1. intermetallic Ni₄Zn in #87: r2SCAN free-carrier plasma energy without interband screening 5.69 eV, energy of the lowest-lying plasmon 11.20 eV, −Re(ε)/Im(ε) at a wavelength of 633 nm 0.60, solar absorptance of an opaque sample 29 %, daylight transmission at 10 nm thickness 23 %, hyperbolic window width 0.00 eV
2. iron platinum in #51: r2SCAN free-carrier plasma energy without interband screening 6.24 eV, lowest bare plasma energy over all polarisations 6.00 eV, solar absorptance of an opaque sample 38 %, daylight transmission at 10 nm thickness 16 %, hyperbolic window width 0.00 eV, mean interband ε″ (800–2500 nm) 22
3. La₂Pd₄As₃P in #115: r2SCAN free-carrier plasma energy without interband screening 3.83 eV, lowest bare plasma energy over all polarisations 2.71 eV, energy of the lowest-lying plasmon 14.66 eV, solar absorptance of an opaque sample 46 %, daylight transmission at 10 nm thickness 32 %, hyperbolic window width 0.00 eV
4. BaSrBi4 in Pm: r2SCAN+rVV10 free-carrier plasma energy without interband screening 1.70 eV, lowest bare plasma energy over all polarisations 0.93 eV, energy of the lowest-lying plasmon 11.12 eV, solar absorptance of an opaque sample 49 %, daylight transmission at 10 nm thickness 23 %, hyperbolic window width 0.00 eV
5. ScRuPdAl in Pmmm: r2SCAN free-carrier plasma energy without interband screening 2.96 eV, lowest bare plasma energy over all polarisations 2.77 eV, energy of the lowest-lying plasmon 15.56 eV, solar absorptance of an opaque sample 45 %, daylight transmission at 10 nm thickness 24 %, hyperbolic window width 0.00 eV
6. lanthanum nickel ruthenium chloride La₆NiRu₂Cl₃ in #12: r2SCAN+rVV10 free-carrier plasma energy without interband screening 2.61 eV, lowest bare plasma energy over all polarisations 0.73 eV, energy of the lowest-lying plasmon 11.05 eV, solar absorptance of an opaque sample 57 %, daylight transmission at 10 nm thickness 36 %, hyperbolic window width 0.10 eV
7. Hf4ZnAl in C2/m: r2SCAN free-carrier plasma energy without interband screening 3.96 eV, lowest bare plasma energy over all polarisations 2.66 eV, energy of the lowest-lying plasmon 16.46 eV, solar absorptance of an opaque sample 45 %, daylight transmission at 10 nm thickness 17 %, hyperbolic window width 0.00 eV
8. intermetallic BaPtGa₃ in #63: r2SCAN free-carrier plasma energy without interband screening 3.97 eV, lowest bare plasma energy over all polarisations 3.37 eV, energy of the lowest-lying plasmon 11.82 eV, −Re(ε)/Im(ε) at a wavelength of 633 nm 0.52, solar absorptance of an opaque sample 38 %, daylight transmission at 10 nm thickness 31 %
9. intermetallic Y₂CuAl₃ in #156: r2SCAN free-carrier plasma energy without interband screening 2.95 eV, lowest bare plasma energy over all polarisations 1.59 eV, energy of the lowest-lying plasmon 13.70 eV, −Re(ε)/Im(ε) at a wavelength of 633 nm 0.28, solar absorptance of an opaque sample 46 %, daylight transmission at 10 nm thickness 33 %
10. Cu₃SeS in #40: r2SCAN free-carrier plasma energy without interband screening 2.33 eV, lowest bare plasma energy over all polarisations 1.16 eV, energy of the lowest-lying plasmon 1.79 eV, transparency bandwidth above the plasmon resonance 0.25 eV, solar absorptance of an opaque sample 67 %, daylight transmission at 10 nm thickness 80 %
11. MgCu4ZnIn2 in P4/mmm: r2SCAN free-carrier plasma energy without interband screening 7.76 eV, lowest bare plasma energy over all polarisations 7.31 eV, energy of the lowest-lying plasmon 12.55 eV, −Re(ε)/Im(ε) at a wavelength of 633 nm 0.25, solar absorptance of an opaque sample 28 %, daylight transmission at 10 nm thickness 15 %
12. intermetallic CaPdBi₂ in #129: r2SCAN+rVV10 free-carrier plasma energy without interband screening 4.94 eV, lowest bare plasma energy over all polarisations 2.39 eV, energy of the lowest-lying plasmon 13.41 eV, −Re(ε)/Im(ε) at a wavelength of 633 nm 1.4, solar absorptance of an opaque sample 30 %, daylight transmission at 10 nm thickness 45 %
13. yttrium platinum copper silicide YPtCuSi₂ in #129: r2SCAN free-carrier plasma energy without interband screening 5.45 eV, lowest bare plasma energy over all polarisations 4.42 eV, energy of the lowest-lying plasmon 17.39 eV, −Re(ε)/Im(ε) at a wavelength of 633 nm 0.05, solar absorptance of an opaque sample 43 %, daylight transmission at 10 nm thickness 35 %
14. SrLa4Y3Se8 in R-3m: r2SCAN+rVV10 free-carrier plasma energy without interband screening 4.44 eV, energy of the lowest-lying plasmon 11.50 eV, −Re(ε)/Im(ε) at a wavelength of 633 nm 0.53, solar absorptance of an opaque sample 42 %, daylight transmission at 10 nm thickness 74 %, hyperbolic window width 0.00 eV
15. intermetallic LaRh₆In₅ in #65: r2SCAN free-carrier plasma energy without interband screening 3.33 eV, lowest bare plasma energy over all polarisations 3.08 eV, energy of the lowest-lying plasmon 12.12 eV, solar absorptance of an opaque sample 47 %, daylight transmission at 10 nm thickness 23 %, hyperbolic window width 0.00 eV
16. LiMg2Ir in Fm-3m: r2SCAN free-carrier plasma energy without interband screening 5.73 eV, energy of the lowest-lying plasmon 5.84 eV, −Re(ε)/Im(ε) at a wavelength of 633 nm 0.63, solar absorptance of an opaque sample 33 %, daylight transmission at 10 nm thickness 27 %, mean interband ε″ (800–2500 nm) 30
17. intermetallic La₂NiZn₇ in #115: r2SCAN free-carrier plasma energy without interband screening 4.27 eV, lowest bare plasma energy over all polarisations 3.43 eV, energy of the lowest-lying plasmon 12.48 eV, −Re(ε)/Im(ε) at a wavelength of 633 nm 0.48, solar absorptance of an opaque sample 33 %, daylight transmission at 10 nm thickness 28 %
18. intermetallic Sc₂Zr₂Zn in #139: r2SCAN free-carrier plasma energy without interband screening 3.11 eV, lowest bare plasma energy over all polarisations 1.84 eV, energy of the lowest-lying plasmon 14.47 eV, −Re(ε)/Im(ε) at a wavelength of 633 nm 0.43, solar absorptance of an opaque sample 38 %, daylight transmission at 10 nm thickness 34 %
19. lanthanum tin silicide La₂SnSi₂ in #65: r2SCAN free-carrier plasma energy without interband screening 3.84 eV, lowest bare plasma energy over all polarisations 3.38 eV, energy of the lowest-lying plasmon 14.06 eV, −Re(ε)/Im(ε) at a wavelength of 633 nm 0.08, solar absorptance of an opaque sample 44 %, daylight transmission at 10 nm thickness 23 %
20. TaNi2Pt in I-4m2: r2SCAN free-carrier plasma energy without interband screening 4.29 eV, lowest bare plasma energy over all polarisations 4.23 eV, energy of the lowest-lying plasmon 15.63 eV, interband absorption onset energy 0.47 eV, solar absorptance of an opaque sample 46 %, daylight transmission at 10 nm thickness 13 %
21. intermetallic Ca₂MgPt₄Zn₃ in #115: r2SCAN free-carrier plasma energy without interband screening 4.39 eV, lowest bare plasma energy over all polarisations 4.21 eV, −Re(ε)/Im(ε) at a wavelength of 633 nm 0.41, solar absorptance of an opaque sample 36 %, daylight transmission at 10 nm thickness 28 %, hyperbolic window width 0.00 eV
22. Ag9Zn2Al in P4/mmm: r2SCAN free-carrier plasma energy without interband screening 7.82 eV, lowest bare plasma energy over all polarisations 7.58 eV, −Re(ε)/Im(ε) at a wavelength of 633 nm 2.1, solar absorptance of an opaque sample 15 %, daylight transmission at 10 nm thickness 37 %, hyperbolic window width 0.00 eV
23. intermetallic Sr₄PtZn₃ in #25: r2SCAN free-carrier plasma energy without interband screening 3.45 eV, lowest bare plasma energy over all polarisations 2.27 eV, energy of the lowest-lying plasmon 7.09 eV, −Re(ε)/Im(ε) at a wavelength of 633 nm 0.84, solar absorptance of an opaque sample 36 %, daylight transmission at 10 nm thickness 47 %
24. intermetallic Pd₂Ag₄Au₃ in #12: r2SCAN free-carrier plasma energy without interband screening 6.15 eV, lowest bare plasma energy over all polarisations 5.96 eV, −Re(ε)/Im(ε) at a wavelength of 633 nm 0.71, solar absorptance of an opaque sample 30 %, daylight transmission at 10 nm thickness 35 %, hyperbolic window width 0.00 eV